Relaxed structures from a DFT study of the reaction Si-C + H2S → Si-SH + H-C of one molecule with one Si-C bond in organosilicate glass (SiCOH) with CH2 as a quarter of its bridges (modelled as Si32C16O48H32)

They can include metastable forms, forms that only their symmetry keeps from distorting, and reference structures, such as a clean host or a free molecule. Many lattices were held, and may come from another functional. Learned potentials proposed many of the starting structures, and made any amorphous part.

A cell of the film after the reaction (16 C, 34 H, 48 O, 1 S and 32 Si atoms), relaxed in r2SCAN+rVV10:
131
Lattice="11.8382 0.1619 0.2626 0.1612 11.999 0.07 0.2624 0.0721 12.0268" pbc="T T T"
C 1.057 0.091 0.106
H 0.17 11.778 0.081
O 8.17 4.1 0.429
O 4.995 1.368 0.838
O 8.53 6.647 0.842
H 9.892 10.124 0.754
H 1.903 4.356 0.912
O 2.495 9.543 1.041
H 1.196 0.576 1.078
H 4.556 3.827 1.132
H 7.593 11.408 1.196
Si 8.638 8.14 1.504
Si 8.196 5.236 1.588
Si 5.977 9.647 1.582
H 7.482 2.404 1.697
H 0.571 3.551 1.739
C 1.48 4.133 1.9
O 7.114 8.54 1.89
C 6.808 11.26 1.951
Si 5.78 0.86 2.183
C 4.377 3.985 2.202
H 1.226 5.101 2.346
H 4.146 5.062 2.3
O 6.769 5.171 2.34
H 10.434 4.958 2.536
O 4.699 9.349 2.538
O 2.535 1.608 2.575
C 6.902 2.257 2.616
H 2.414 7.286 2.618
Si 3.082 9.522 2.552
Si 2.83 3.218 2.816
C 9.42 5.06 2.948
H 7.338 11.049 2.896
Si 6.021 3.859 3.044
H 10.613 8.325 2.954
C 9.548 8.113 3.131
H 1.133 8.32 3.193
O 2.727 10.975 3.178
C 2.206 8.108 3.322
O 4.734 0.552 3.42
H 7.614 1.983 3.4
H 9.237 4.141 3.514
Si 3.111 0.427 3.564
H 9.169 8.944 3.74
Si 9.567 6.525 4.104
O 3.03 3.369 4.441
S 11.726 3.394 4.541
O 11.095 6.458 4.711
C 6.125 4.135 4.897
O 1.766 5.862 4.878
H 7.103 4.632 5.007
Si 0.282 5.216 5.04
Si 2.388 7.379 4.99
H 6.871 0.818 5.077
H 5.379 4.9 5.168
H 1.46 0.601 5.29
C 2.551 0.715 5.279
O 8.562 6.491 5.405
O 3.949 7.299 5.443
H 8.204 1.814 5.661
H 11.261 3.021 5.744
Si 3.043 2.409 5.755
H 8.827 10.612 5.828
C 7.229 1.388 5.945
H 3.134 11.968 6.03
O 1.62 8.237 6.126
Si 6.07 2.824 6.219
O 6.397 7.675 6.238
O 4.525 2.34 6.403
Si 4.854 7.908 6.632
Si 7.803 7.045 6.732
O 2.021 3.064 6.82
H 9.919 11.607 6.768
O 11.879 5.123 6.877
O 4.589 9.489 6.87
C 9.038 10.948 6.855
O 11.118 8.989 7.295
Si 7.659 12.126 7.347
Si 0.841 8.759 7.433
Si 1.106 4.145 7.535
O 8.659 8.191 7.476
O 6.225 11.387 7.557
O 6.537 3.449 7.659
O 7.472 5.887 7.813
Si 9.638 9.449 7.78
O 1.314 10.279 7.798
O 4.466 7.198 8.024
Si 4.983 10.521 8.068
O 2.053 5.265 8.199
O 3.665 11.408 8.378
Si 6.76 4.687 8.649
O 7.93 0.82 8.695
O 1.112 7.713 8.666
O 12.026 3.555 8.868
Si 2.168 11.064 8.954
O 5.318 5.112 9.288
O 1.382 0.504 9.363
Si 1.647 6.33 9.362
O 9.812 9.75 9.378
O 5.391 9.751 9.428
Si 4.578 6.535 9.49
H 3.669 2.236 9.648
O 7.702 4.275 9.884
O 3.08 6.512 10.13
H 2.899 9.077 10.199
Si 7.567 0.716 10.264
Si 11.718 3.935 10.41
O 7.661 8.83 10.405
C 2.227 9.92 10.382
O 5.961 0.686 10.451
C 0.363 5.562 10.485
O 5.479 7.397 10.51
H 1.22 9.5 10.511
O 10.146 3.72 10.606
Si 6.066 8.892 10.615
C 3.416 2.046 10.701
H 11.267 6.299 10.654
Si 8.904 9.825 10.724
Si 1.665 1.369 10.764
O 8.367 11.35 10.941
O 0.678 2.655 11.003
Si 8.607 3.54 10.989
O 8.21 1.968 11.065
H 3.441 3.021 11.206
Si 4.68 0.918 11.438
H 0.684 5.672 11.529
O 4.124 11.493 11.793
Si 2.663 10.772 11.932
H 10.664 8.714 11.992
O 5.78 9.51 12.065
C 9.774 9.299 12.273

A cell of the film after the gas was taken out (16 C, 32 H, 48 O and 32 Si atoms), relaxed in r2SCAN+rVV10:
128
Lattice="11.8382 0.1619 0.2626 0.1612 11.999 0.07 0.2624 0.0721 12.0268" pbc="T T T"
C 9.464 9.207 0.29
O 8.155 4.129 0.492
O 4.831 1.492 0.831
H 9.872 10.105 0.775
H 1.423 1.029 0.884
O 8.403 6.675 0.957
O 2.405 9.907 1
H 7.465 11.59 1.055
H 4.155 3.93 1.39
Si 8.566 8.177 1.587
Si 5.929 9.757 1.556
H 7.322 2.542 1.738
Si 8.108 5.243 1.674
C 6.729 11.4 1.845
O 7.066 8.677 1.971
H 1.136 4.916 2.137
Si 5.642 0.952 2.152
O 6.651 5.183 2.375
C 4.121 4.129 2.468
H 10.348 4.878 2.498
H 2.522 7.434 2.488
O 4.617 9.576 2.489
Si 3 9.742 2.494
C 6.727 2.346 2.638
H 3.954 5.216 2.571
H 0.29 3.522 2.828
H 7.324 11.215 2.757
O 2.371 1.77 2.907
C 1.071 4.266 3.02
C 9.381 5.029 2.999
H 10.565 8.414 2.985
Si 5.861 3.931 3.135
H 1.133 8.351 3.055
C 9.527 8.114 3.189
C 2.22 8.242 3.17
Si 2.668 3.35 3.288
O 2.6 11.101 3.284
O 4.637 0.607 3.407
H 7.428 2.049 3.423
H 9.197 4.123 3.593
Si 3.041 0.511 3.722
H 9.117 8.888 3.853
Si 9.672 6.5 4.124
Si 0.659 5.243 4.525
O 11.23 6.403 4.618
O 3.045 3.37 4.884
O 1.944 6.139 4.937
Si 2.498 7.656 4.878
C 6.066 4.176 4.986
H 6.93 0.838 5.121
H 7.037 4.696 5.055
H 5.316 4.91 5.324
O 4.073 7.614 5.282
C 2.66 0.67 5.504
O 8.723 6.462 5.465
H 1.575 0.528 5.603
H 8.28 1.861 5.634
O 0.353 4.21 5.748
O 1.719 8.612 5.925
H 8.955 10.725 5.875
C 7.317 1.439 5.956
Si 3.143 2.321 6.129
H 3.294 11.855 6.126
O 6.533 7.699 6.155
Si 6.159 2.852 6.3
Si 5.001 8.035 6.527
O 4.666 2.301 6.675
Si 7.922 7.089 6.727
O 4.802 9.607 6.844
C 9.144 11.045 6.912
H 10.032 11.698 6.852
Si 1.001 4.062 7.219
Si 7.616 0.223 7.324
O 2.136 2.91 7.266
Si 0.944 8.994 7.279
O 11.197 9.111 7.257
O 8.746 8.276 7.435
O 6.767 3.507 7.667
O 1.677 5.461 7.689
O 1.349 10.517 7.681
O 6.346 11.504 7.665
Si 9.719 9.518 7.793
O 7.601 5.982 7.863
O 4.567 7.235 7.857
Si 5.09 10.615 8.085
O 3.754 11.481 8.35
O 11.639 3.877 8.511
O 1.335 7.941 8.458
O 8.067 0.937 8.726
Si 6.9 4.752 8.659
Si 2.216 11.236 8.862
Si 1.607 6.425 8.995
O 1.488 0.715 9.183
O 5.415 5.159 9.188
Si 4.597 6.545 9.315
H 3.928 2.329 9.434
O 9.851 9.701 9.414
O 5.413 9.815 9.439
O 3.052 6.344 9.762
O 7.781 4.339 9.941
Si 11.673 4.171 10.115
H 11.195 6.54 10.195
H 2.767 9.259 10.213
Si 7.7 0.779 10.289
C 2.135 10.146 10.33
C 12.112 5.962 10.389
O 5.358 7.442 10.428
O 7.636 8.833 10.417
H 1.1 9.793 10.439
O 6.104 0.795 10.513
Si 1.827 1.667 10.501
C 3.609 2.223 10.48
O 0.922 3.018 10.517
Si 6.032 8.9 10.604
O 10.232 3.816 10.719
Si 8.904 9.805 10.737
H 3.667 3.225 10.923
O 8.437 11.362 10.912
O 8.363 2.007 11.111
Si 8.682 3.599 11.052
H 0.543 5.975 11.175
Si 4.736 1.059 11.35
O 4.158 11.624 11.592
Si 2.638 11.065 11.824
H 0.362 0.365 11.977
C 1.438 0.588 11.972
H 10.602 8.661 12.057
O 5.732 9.49 12.062

A cell of the film with the gas or its products, at a minimum along the reaction's path (16 C, 34 H, 48 O, 1 S and 32 Si atoms), relaxed in r2SCAN+rVV10:
131
Lattice="12.08 0.0068 0.0927 0.0092 11.5785 -0.2185 0.0942 -0.2168 11.8765" pbc="T T T"
H 6.481 4.472 -0.026
O 8.782 7.207 0.05
O 8.544 0.683 0.202
H 6.802 8.553 0.236
S 5.551 9.051 0.207
O 2.401 2.097 0.385
H 10.319 4.04 0.363
H 1.292 9.579 0.388
C 6.647 5.431 0.483
Si 8.498 5.69 0.671
O 11.197 8.042 0.73
H 3.87 6.721 0.777
Si 3.271 0.88 1.021
Si 1.529 3.328 0.992
O 4.739 1.399 1.399
C 1.465 9.359 1.44
H 2.495 8.995 1.534
Si 11.412 1.513 1.677
O 7.157 2.271 1.739
Si 8.284 1.081 1.768
C 4.016 6.494 1.845
O 1.084 6.578 1.84
Si 0.269 8.006 1.814
O 0.335 2.748 1.914
O 2.431 4.259 1.913
H 6.907 10.699 1.932
Si 5.552 5.43 2.004
O 11.995 0.107 2.243
H 4.241 7.453 2.33
O 2.553 0.324 2.364
Si 5.664 2.327 2.392
O 5.185 3.871 2.351
Si 2.411 5.792 2.413
C 9.117 5.855 2.438
H 9.674 6.799 2.43
Si 1.283 10.918 2.387
C 9.809 1.841 2.48
H 9.64 2.924 2.49
C 7.644 11.236 2.55
H 9.859 5.084 2.684
H 8.455 10.521 2.752
O 6.38 6.061 3.277
H 9.912 1.538 3.532
H 10.691 8.959 3.47
C 11.581 8.322 3.579
Si 7.905 5.917 3.839
O 2.267 5.658 4.029
H 11.258 7.382 4.045
O 1.167 10.607 3.982
C 5.684 1.628 4.101
H 4.844 10.237 4.135
Si 6.775 0.118 4.362
H 4.662 1.402 4.432
O 8.062 4.474 4.621
O 2.104 8.226 4.576
Si 0.738 9.158 4.605
H 6.255 9.317 4.6
H 7.951 8.248 4.694
H 6.045 2.429 4.762
C 5.741 10.271 4.777
C 8.192 7.261 5.106
Si 2.204 6.728 5.215
H 9.279 7.283 5.299
O 7.984 0.421 5.465
O 0.876 6.523 6.13
O 3.509 6.562 6.133
H 0.567 1.93 6.242
Si 8.353 4.192 6.186
O 9.963 4.085 6.443
C 0.173 9.297 6.357
H 0.813 3.667 6.457
H 11.242 9.727 6.492
Si 5.091 10.285 6.498
O 7.684 2.777 6.608
Si 8.371 1.311 6.75
Si 7.471 6.959 6.805
O 4.069 9.048 6.779
O 9.977 1.526 6.924
C 0.435 2.76 6.949
O 5.878 7.184 6.941
H 0.847 9.985 6.886
O 4.27 0.098 6.97
O 7.696 5.36 7.069
Si 4.332 7.494 7.159
Si 0.254 7.629 7.167
Si 10.708 2.941 7.35
O 10.877 7.068 7.634
H 8.53 8.962 7.712
O 6.234 10.205 7.683
O 7.874 0.638 8.115
C 8.283 7.976 8.122
O 2.902 1.887 8.25
Si 3.867 0.617 8.465
Si 1.416 2.491 8.489
O 1.228 7.731 8.453
O 3.814 7.197 8.672
Si 6.805 11.335 8.72
Si 9.757 7.161 8.806
O 10.366 3.274 8.928
H 7.542 8.139 8.915
H 10.623 10.437 9.032
O 3.029 10.992 8.952
O 1.69 3.953 9.142
H 9.966 0.489 9.196
H 5.788 1.92 9.288
O 9.299 5.677 9.276
C 5.415 0.899 9.454
O 0.594 1.503 9.489
Si 2.438 7.486 9.488
C 10.395 11.312 9.655
O 7.641 10.615 9.927
Si 10.221 4.536 9.963
O 11.672 5.282 10.105
O 10.47 7.94 10.055
Si 1.124 4.888 10.323
O 2.052 6.22 10.438
O 2.628 8.821 10.386
Si 2.509 10.434 10.368
H 5.194 0.817 10.524
Si 11.934 0.452 10.567
O 0.957 10.853 10.595
Si 9.015 10.866 10.813
H 6.047 9.917 11.402
H 8.9 3.235 11.569
C 9.55 4.119 11.628
Si 10.037 8.073 11.613
O 3.433 11.065 11.556
O 1.075 4.021 11.671
H 6.398 5.986 11.657
O 9.385 9.561 11.737
O 11.504 1.221 11.928

A cell of the film with the gas or its products, at a minimum along the reaction's path (16 C, 34 H, 48 O, 1 S and 32 Si atoms), relaxed in r2SCAN+rVV10:
131
Lattice="12.08 0.0068 0.0927 0.0092 11.5785 -0.2185 0.0942 -0.2168 11.8765" pbc="T T T"
O 8.697 7.345 -0.012
O 2.192 2.054 0.414
H 10.134 4.062 0.389
C 6.542 5.591 0.436
H 1.302 9.461 0.407
Si 8.396 5.826 0.611
H 3.688 6.431 0.661
O 11.124 8.039 0.704
H 7.588 9.987 0.807
Si 7.974 1.036 0.963
O 6.888 2.253 1.024
Si 1.285 3.261 1.016
S 6.647 10.924 0.999
Si 3.066 0.856 1.076
Si 11.132 1.365 1.467
C 1.349 9.307 1.482
O 4.49 1.381 1.564
C 3.854 6.318 1.744
H 2.374 8.999 1.727
O 12.039 2.677 1.839
O 0.964 6.502 1.806
Si 0.166 7.937 1.812
Si 5.466 5.388 1.956
C 9.394 1.591 2.057
H 9.216 2.676 2.101
O 2.124 4.104 2.085
H 4.036 7.337 2.119
O 11.736 0.027 2.162
Si 5.701 2.272 2.165
O 5.208 3.805 2.283
O 2.281 0.311 2.38
Si 2.254 5.684 2.414
C 8.992 5.975 2.385
H 9.511 6.94 2.407
Si 1.031 10.882 2.362
H 9.762 5.224 2.607
H 9.143 10.815 2.853
H 7.98 9.494 2.956
H 9.344 1.255 3.097
O 6.252 6.012 3.256
H 10.548 8.769 3.495
C 8.382 10.358 3.486
C 11.476 8.188 3.587
C 6.38 1.609 3.764
Si 7.793 5.959 3.8
H 7.164 2.341 4.019
O 2.179 5.702 4.034
H 11.222 7.223 4.045
O 0.87 10.591 3.956
H 4.678 10.791 4.098
Si 7.042 11.501 4.162
H 5.729 9.405 4.277
H 8.891 10.001 4.39
H 5.603 1.802 4.527
O 8.095 4.536 4.583
O 2.011 8.282 4.565
Si 0.581 9.116 4.592
C 5.567 10.43 4.636
H 7.476 8.238 4.656
C 7.968 7.34 5.036
H 9.038 7.595 5.11
Si 2.21 6.792 5.198
O 7.872 0.372 5.74
O 3.599 6.651 5.984
Si 8.389 4.235 6.148
H 0.548 1.899 6.243
O 0.983 6.55 6.232
H 0.833 3.633 6.435
O 9.995 4.096 6.418
C 12.131 9.271 6.443
Si 5.065 10.365 6.405
H 11.102 9.644 6.502
O 7.689 2.844 6.58
Si 7.444 6.985 6.784
O 4.114 9.089 6.755
H 0.702 10.006 6.833
Si 8.328 1.385 6.878
C 0.447 2.739 6.943
O 4.223 0.138 6.99
O 9.947 1.559 6.987
O 7.743 5.403 7.03
O 5.869 7.161 7.084
Si 4.328 7.527 7.126
Si 0.238 7.632 7.202
Si 10.719 2.965 7.361
O 6.309 10.303 7.473
O 10.891 6.97 7.612
H 8.633 8.968 7.58
C 8.333 8.013 8.025
O 7.826 0.836 8.297
O 2.938 1.908 8.339
Si 3.852 0.589 8.515
Si 1.423 2.471 8.488
O 1.131 7.839 8.537
O 3.695 7.186 8.581
H 10.213 0.149 8.693
Si 6.803 11.305 8.666
Si 9.748 7.146 8.75
H 7.612 8.251 8.812
O 10.384 3.319 8.934
H 10.888 10.137 8.888
O 2.994 10.953 8.963
O 1.609 3.934 9.164
O 9.244 5.692 9.255
C 10.537 11.087 9.303
O 0.617 1.424 9.432
Si 2.386 7.489 9.486
C 5.38 0.729 9.56
H 5.756 1.758 9.612
O 7.7 10.383 9.675
Si 10.175 4.573 9.965
O 10.465 7.926 9.996
O 11.62 5.32 10.144
Si 1.065 4.889 10.336
Si 11.931 0.312 10.402
O 2.016 6.207 10.417
O 2.695 8.774 10.426
Si 2.495 10.382 10.384
Si 9.101 10.802 10.413
O 0.923 10.73 10.549
H 5.128 0.428 10.583
O 8.707 0.633 11.365
H 8.712 3.379 11.493
Si 10.021 8.13 11.539
C 9.427 4.205 11.607
H 6.434 4.538 11.63
O 9.506 9.69 11.574
O 3.326 11.054 11.611
O 11.379 1.033 11.738
O 1.022 4.048 11.699
H 6.284 6.276 11.79

A cell of the film after the reaction (16 C, 34 H, 48 O, 1 S and 32 Si atoms), relaxed in r2SCAN+rVV10:
131
Lattice="12.08 0.0068 0.0927 0.0092 11.5785 -0.2185 0.0942 -0.2168 11.8765" pbc="T T T"
O 8.701 7.346 -0.008
H 5.942 11.265 0.174
O 2.163 2.06 0.406
H 10.152 4.085 0.4
C 6.546 5.595 0.446
H 1.274 9.473 0.404
Si 8.4 5.836 0.623
H 3.696 6.446 0.675
O 11.122 8.033 0.714
Si 7.991 1.038 1.002
O 6.888 2.242 1.037
Si 1.273 3.274 1.021
Si 3.048 0.874 1.072
S 6.81 10.817 1.099
O 4.471 1.41 1.541
Si 11.133 1.373 1.487
C 1.343 9.313 1.478
H 2.373 9.006 1.701
C 3.86 6.323 1.757
O 0.969 6.509 1.822
Si 0.164 7.941 1.818
O 12.036 2.689 1.857
Si 5.472 5.39 1.966
C 9.401 1.607 2.088
H 9.222 2.694 2.106
O 2.131 4.109 2.082
H 4.045 7.338 2.143
O 11.736 0.037 2.182
Si 5.694 2.265 2.17
O 5.218 3.806 2.291
O 2.28 0.316 2.379
Si 2.26 5.687 2.424
C 8.992 5.981 2.399
H 9.508 6.948 2.422
Si 1.033 10.884 2.367
H 9.765 5.233 2.621
H 9.128 10.844 2.819
H 7.991 9.51 2.967
H 9.352 1.296 3.135
O 6.251 6.018 3.269
H 10.552 8.784 3.496
C 8.377 10.398 3.472
C 11.476 8.199 3.593
C 6.34 1.616 3.786
Si 7.793 5.966 3.812
O 2.186 5.695 4.044
O 0.884 10.59 3.96
H 7.101 2.364 4.06
H 11.214 7.236 4.052
H 4.684 10.749 4.098
H 5.768 9.393 4.31
Si 7.017 -0.059 4.399
H 8.909 10.07 4.374
H 5.542 1.793 4.531
O 8.085 4.542 4.598
O 2.012 8.277 4.57
Si 0.586 9.118 4.598
H 7.491 8.247 4.662
C 5.575 10.418 4.653
C 7.977 7.348 5.047
H 9.049 7.594 5.122
Si 2.199 6.787 5.207
O 7.86 0.383 5.755
O 3.577 6.649 6.014
Si 8.372 4.247 6.165
O 0.957 6.549 6.225
H 0.537 1.929 6.255
O 9.977 4.111 6.437
C 0.064 9.273 6.358
Si 5.056 10.366 6.416
H 0.813 3.663 6.458
H 11.121 9.67 6.517
O 7.674 2.854 6.6
Si 7.44 7 6.792
O 4.093 9.097 6.764
H 0.73 10.004 6.838
Si 8.316 1.397 6.893
O 4.215 0.146 6.983
O 9.935 1.572 6.995
C 0.429 2.764 6.959
O 7.722 5.416 7.043
O 5.862 7.187 7.068
Si 4.318 7.537 7.138
Si 0.23 7.637 7.205
Si 10.703 2.978 7.377
O 6.289 10.309 7.498
O 10.878 6.992 7.619
H 8.611 8.984 7.612
C 8.319 8.022 8.047
O 7.817 0.838 8.31
O 2.915 1.91 8.323
Si 3.837 0.601 8.502
Si 1.407 2.483 8.5
O 1.138 7.832 8.533
O 3.707 7.199 8.604
H 10.186 0.176 8.716
Si 6.79 11.316 8.683
Si 9.74 7.158 8.766
H 7.596 8.246 8.837
H 10.858 10.16 8.896
O 10.367 3.322 8.95
O 2.992 10.963 8.962
O 1.618 3.936 9.188
O 9.239 5.699 9.261
C 10.51 11.107 9.321
O 0.599 1.438 9.444
C 5.365 0.765 9.547
Si 2.386 7.495 9.495
H 5.745 1.794 9.566
O 7.669 10.404 9.715
Si 10.169 4.583 9.975
O 10.463 7.931 10.009
O 11.618 5.328 10.132
Si 1.059 4.9 10.346
Si 11.912 0.324 10.414
O 2.013 6.217 10.429
O 2.686 8.788 10.429
Si 2.485 10.395 10.382
Si 9.084 10.809 10.448
H 5.081 0.517 10.575
O 0.916 10.746 10.551
O 8.685 0.65 11.387
H 8.73 3.38 11.517
C 9.435 4.216 11.622
H 6.441 4.539 11.642
Si 10.016 8.143 11.554
O 9.537 9.706 11.587
O 3.33 11.069 11.605
O 0.996 4.066 11.713
O 11.369 1.04 11.758
H 6.289 6.28 11.8

A cell of the film after the gas was taken out (16 C, 32 H, 48 O and 32 Si atoms), relaxed in r2SCAN+rVV10:
128
Lattice="12.08 0.0068 0.0927 0.0092 11.5785 -0.2185 0.0942 -0.2168 11.8765" pbc="T T T"
O 8.81 7.195 0.045
O 8.538 0.682 0.193
O 2.393 2.103 0.388
H 10.314 4.026 0.356
H 1.289 9.598 0.399
C 6.651 5.465 0.473
Si 8.506 5.69 0.667
O 11.209 8.053 0.728
H 3.879 6.738 0.757
Si 3.264 0.888 1.025
Si 1.523 3.335 0.994
O 4.732 1.409 1.402
C 1.465 9.375 1.449
H 2.494 9.009 1.541
Si 11.408 1.514 1.681
O 7.153 2.277 1.732
Si 8.275 1.081 1.755
C 4.025 6.515 1.825
O 1.091 6.592 1.836
Si 0.272 8.018 1.816
O 0.327 2.756 1.915
O 2.431 4.273 1.905
H 6.872 10.718 1.903
Si 5.559 5.445 1.992
O 11.992 0.117 2.263
O 5.186 3.886 2.334
H 4.252 7.472 2.313
O 2.55 0.338 2.374
Si 5.661 2.341 2.386
Si 2.419 5.808 2.402
C 9.12 5.843 2.438
H 9.68 6.786 2.433
Si 1.283 10.93 2.4
C 9.799 1.835 2.478
H 9.625 2.918 2.49
C 7.615 11.234 2.532
H 9.86 5.07 2.684
H 8.414 10.505 2.723
O 6.383 6.066 3.272
H 9.898 1.531 3.529
H 10.696 8.962 3.479
C 11.588 8.326 3.584
Si 7.906 5.91 3.837
O 2.288 5.674 4.02
H 11.268 7.384 4.048
O 1.173 10.614 3.994
C 5.679 1.641 4.097
H 4.829 10.24 4.149
Si 6.761 0.124 4.357
H 4.655 1.419 4.425
O 8.052 4.465 4.621
O 2.114 8.235 4.582
Si 0.745 9.162 4.611
H 6.251 9.325 4.602
H 7.953 8.24 4.691
H 6.043 2.437 4.762
C 5.734 10.276 4.781
C 8.196 7.254 5.102
Si 2.216 6.734 5.213
H 9.283 7.277 5.295
O 7.979 0.424 5.452
O 0.887 6.527 6.128
O 3.516 6.557 6.137
H 0.563 1.912 6.247
Si 8.349 4.182 6.186
O 9.96 4.071 6.436
C 0.177 9.298 6.362
H 0.811 3.648 6.461
H 11.244 9.726 6.496
Si 5.088 10.282 6.505
O 7.678 2.769 6.614
Si 8.362 1.299 6.751
Si 7.48 6.954 6.803
O 4.067 9.041 6.776
O 9.968 1.514 6.928
O 5.886 7.184 6.944
H 0.848 9.987 6.893
O 4.268 0.094 6.979
C 0.43 2.743 6.952
O 7.7 5.355 7.068
Si 4.34 7.49 7.161
Si 0.263 7.63 7.168
Si 10.702 2.929 7.35
O 10.892 7.06 7.639
H 8.549 8.958 7.694
O 6.225 10.189 7.692
O 7.862 0.614 8.109
C 8.298 7.976 8.111
O 2.898 1.876 8.262
Si 3.868 0.609 8.477
Si 1.411 2.476 8.495
O 1.243 7.74 8.451
O 3.827 7.196 8.678
Si 6.801 11.315 8.733
Si 9.768 7.162 8.807
O 10.362 3.272 8.925
H 7.561 8.151 8.904
H 10.614 10.429 9.033
O 3.034 10.979 8.963
O 1.682 3.941 9.143
H 9.965 0.483 9.202
H 5.792 1.907 9.303
O 9.301 5.68 9.274
C 5.416 0.887 9.466
O 0.59 1.487 9.494
Si 2.446 7.483 9.489
C 10.388 11.302 9.659
O 7.633 10.588 9.933
Si 10.218 4.534 9.961
O 11.669 5.281 10.102
O 10.476 7.947 10.054
Si 1.119 4.884 10.319
O 2.054 6.212 10.429
O 2.654 8.808 10.402
Si 2.515 10.424 10.381
H 5.198 0.796 10.535
Si 11.931 0.434 10.572
O 0.958 10.834 10.596
Si 9.004 10.852 10.815
H 8.892 3.229 11.56
C 9.545 4.11 11.623
Si 10.043 8.076 11.614
O 3.428 11.063 11.572
O 1.067 4.025 11.672
H 6.428 6.065 11.687
O 9.395 9.562 11.748
H 6.553 4.318 11.798
O 11.509 1.206 11.934
